First-principles data

Calculations on Ca3Mn2O7 in Cmc21 with r2SCAN+U+rVV10 yield a bulk modulus K of 170 GPa.